Simulation summary

GeNa$_{4}$O$_{5}$SSi [Cm, No. 8] / DFT (PBE) / mixing energy relative to Na$_{4}$SiGeO$_{6}$ and Na$_{4}$SiGeS$_{6}$ in the Cm structure: 61.89 meV per atom